Calculated properties

Formula & Symmetry & System & Method & Result \\
\hline
RhSnS & P2$_1$/c & H$_\text{i}$ center & r2SCAN with HSE06 band edges & E(+/0) - E$_{VBM}$ 0.52 eV; donor ionization energy (+/0) 0.03 eV \\
MgNb$_2$S$_4$ & Pnnm & Vac$_\text{Mg}^{0}$ center, Mg-rich conditions & r²SCAN & formation energy before relaxation 1.41 eV; change in net magnetic moment 0.0 μ_B \\
SrPb & Cmcm & (001) surface, ending in half a plane of SrPb over SrPb & r²SCAN & tensile surface stress τ averaged over in-plane directions 0.9 N/m \\
La$_x$Y$_{1-x}$VO$_4$ (x = 0.75) & I4$_1$/amd & statistically disordered mixed crystal & HSE & computed energy gap including spin-orbit interaction 4.54 eV; computed bandgap bowing coefficient b 0.19 eV \\
Ca$_2$SnSe$_3$ & P-3m1 & (10-12) face, Ca$_2$SnSe$_3$ termination above Ca$_2$SnSe$_3$ & r2SCAN+rVV10 & computed E$_{gap}$ at the surface 1.61 eV \\
luzonite-type InGa3P4 & P-43m & O on P's site & HSE & E(+/−) - E$_{VBM}$ 1.19 eV; E$_{CBM}$ - E(+/−) 0.86 eV \\
ordered RuSe$_{0.5}$S$_{1.5}$ & P2$_1$ & (010) face, 2 S termination above 2 Ru, from the bulk band edges & HSE & ionization energy 5.88 eV \\
Ge5Si11 & P1 & N on Ge's site, site 1a at 0.0 0.87 0.37 & DD-RSH-CAM & E(+/0) - E$_{VBM}$ 0.03 eV; donor ionization energy (+/0) 0.97 eV; acceptor ionization energy (0/−) 0.68 eV; E$_{CBM}$ - E(0/−) 0.33 eV \\